GGA-PBEsol gives CuZn2AlSe4 (Pm) a calculated band gap of 0.2 eV. GGA-PBEsol gives scandium zirconium aluminum silicide (Sc2ZrAlSi) (P4/mmm, no. 123) a calculated band gap of 0.0 eV. HSEsol+SOC gives the (001) surface of lanthanum iridium germanide (LaIrGe) (P2_13, no. 198) (12.9 Å film) a calculated band gap of 0.0 eV. Experimentally, bulk LaIrGe (tI12 (LaPtSi), I41md) has a band gap of 0 eV (a metal, no gap). HSE03 predicts that La2AsTe (P4/mmm, no. 123) has a calculated band gap of 0.0 eV. HSE gives the (001) surface of ordered Zr0.5Ti0.5Sb (P2_1, no. 4) (11.0 Å film) a calculated band gap of 0.0 eV. GGA-PBEsol predicts that the (100) surface of La2Rh2In (P4/mbm) (11.4 Å film) has a calculated band gap of 0.0 eV. HSE predicts that the (11-20) surface of Zr4CN3 (P-3m1) (6.4 Å film) has a calculated band gap of 0.0 eV. r²SCAN predicts that the (11-20) surface of ordered Hf1.5Zr0.5BiAs (P3m1, no. 156) (5.9 Å film) has a calculated band gap of 0.0 eV. HSE12 predicts that the (001) surface of intermetallic LaRhSn2 (Cmcm, no. 63) (9.2 Å film) has a calculated band gap of 0.0 eV. r²SCAN+SOC predicts that the (10-10) surface of dizirconium silicide (P-62m, no. 189) (12.7 Å film) has a calculated band gap of 0.0 eV. Experimentally, bulk Zr2Si (tetragonal, I4/mcm) has a band gap of 0 eV (metallic, no gap). HSE predicts that the (001) surface of Co5Ga6 (Immm) (6.0 Å film) has a calculated band gap of 0.0 eV. HSE predicts that titanium selenide (Ti3Se) (Pm-3n, no. 223) has a calculated band gap of 0.0 eV. HISS gives the (010) surface of BaCF (C2/m, no. 12) (10.8 Å film) a calculated band gap of 4.6 eV. PBEsol+DMFT gives the (100) surface of scandium iron silicide (ScFeSi) (I4/mmm, no. 139) (3.8 Å film) a calculated band gap of 0.0 eV. HSE gives intermetallic LaPdZn (Pnma, no. 62) a calculated band gap of 0.0 eV. HSE03 predicts that the (10-10) surface of calcium copper indium silicide (Ca3CuIn3Si2) (P-62m, no. 189) (18.7 Å film) has a calculated band gap of 0.0 eV.